{"compound": "a free-standing (011) film of 6 cation layers cut from polar orthorhombic (Pca21) ZrO2", "system": "polar axis c, with 3 H2O taken up on each face and 1 × (H⁺ taken off on the positive face and H⁺ added on the negative face) per 38 Å² cell", "method": "HSE06 on r2SCAN+rVV10 geometries", "remark": "not checked against measurements; some molecules are loosely bound and turn easily; sensitive to the arrangement of H; the k-mesh can miss a band edge", "electron affinity of the P+ face measured from the bulk E_C [eV]": 1.33, "electron affinity from the bulk CBM at the negative polar surface [eV]": 2.06}